Calculated properties

Task: estimate the r²SCAN result for the (010) surface of ScVO4 in P2/c (5.2 Å film).
Answer: electron affinity 4.90 eV

Task: estimate the HSE06 result for Mo_Fe in tetragonal diiron boride in I4/mcm, No. 140 (1-in-16 replacement).
Answer: density of states N(E) averaged over approximately E_F ± 0.4 eV 0.284 states/eV per atom, DOS spin polarization near E_F -26.50 %, total spin magnetic moment of the cell 40.27 μ_B and largest local magnetic moment (spin contribution) 2.999 μ_B